Task: estimate the BEEF-vdW result for vanadium incorporated on the manganese sublattice in MnIr₂Co in P4/mmm (1 in every 8 substituted) (remark: doubtful).
Answer: density of states within about 0.4 eV of the Fermi level 1.162 states/eV per atom, spin polarisation near the Fermi level 43.84 %, net spin moment of the cell 13.92 μB and largest spin moment on one atom 2.992 μB